Simulation summary

r2SCAN predicts that Au2 Rh1 Zn3 Zr3 in P-62m, No. 189 has a theoretical energy gap including spin-orbit interaction of 0.00 eV.
r2SCAN+rVV10 predicts that Fe1 O1 Te1 in Pmma, No. 51 has an elastic constant C11 of 188 GPa, an elastic constant C12 of 18.8 GPa, an elastic constant C13 of 177 GPa, an elastic constant C22 of 127 GPa, an elastic constant C23 of 30.2 GPa and an elastic constant C33 of 281 GPa.
r2SCAN predicts that As2 H1 Li1 Sr3 in Pnma, No. 62 has an energy separation ΔE to the next valence band of 0.00 eV.
r2SCAN gives Fe3 Zn22 in C2/m, No. 12 a cell volume per atom of 14.0 Å³ per atom.